First-principles data

GGA-PBEsol predicts that Cd₅Ru₆P (space group Immm) (at 20 gigapascals) has a mean atomic volume of 14.1 A^3/atom. rVV10 predicts that CHN5Te3 (space group Cc) has an E_form of 0.50 eV atom⁻¹. GGA-PBEsol gives HgZnMg₂Se₄ (space group Cm) (uniaxial strain ε = -1% along [100]) a mean atomic volume of 25.7 A^3/atom. GGA-PBEsol predicts that LaMnSbO6 (space group P312) (remark: doubtful) has a directionally averaged hole effective mass (harmonic mean) of 4.474 m_0.